Simulation summary

Within r2SCAN+rVV10, orthorhombic Na₄HgAs₂ (I2₁2₁2₁) is found to have a ΔH_f of -0.44 eV/atom.
Within r²SCAN, orthorhombic CaTi₃Bi₄ (Fmmm) is found to have a ΔH_f of -0.47 eV/atom.
Zr2AlGe2 (P4/mbm) was studied in r²SCAN, where its ΔH_f equals -0.59 eV/atom.
orthorhombic Cs₂TlSrBr₅ (Cmc2₁) was studied in r2SCAN+rVV10, where its ΔH_f equals -1.90 eV/atom.
tetragonal MgZr₃Os₂ (P4/mmm) was studied in r²SCAN, where its ΔH_f equals -0.38 eV/atom.
Within r²SCAN, NbVSi (I4/mmm) is found to have a ΔH_f of -0.66 eV/atom.
orthorhombic LuHO (Pnma) was studied in r2SCAN+rVV10, where its ΔH_f equals -2.46 eV/atom.
Within r²SCAN, tetragonal TiTa₄ (I4/m) is found to have a ΔH_f of 0.05 eV/atom.